Simulation summary

Calculations on LaIn3 (Pm-3m) with anisotropic Eliashberg theory in PBEsol yield a superconducting transition temperature from anisotropic Eliashberg theory of 0.6 K. Measurements on LaIn3 (Pm-3m) find a superconducting temperature of 0.7 K (L1_2).